* AgHgInSe₃ (space group Cm): PET-OMat-S (machine-learned potential) (remark: without LO-TO splitting) highest phonon wavenumber at q = 0 (without LO–TO splitting) 200 1/cm